DFT results

crystal	space group	functional	remark	result
Y2ZrScSn4	Cm	DFT (r2SCAN)	-	density of states within about 0.4 eV of the Fermi energy 0.466 states/eV per atom; highest zone-center phonon frequency of the computed cell 206.3 cm^-1; formation energy referenced to the Amm2 phases of YScSn2 and YZrSn2 -3.206 meV atom⁻¹
Ba2HgO2Br2	C2/m	DFT (r2SCAN)	without LO-TO splitting	highest Γ-point phonon frequency 582 cm^-1
InGaAlAs3	Imm2	DFT-PBEsol	-	K0 65 GPa
In4N3As	P3m1	SOGGA	-	wavenumber of the lowest-lying optical phonon at the Brillouin zone centre (negative if imaginary) 30.75 cm^-1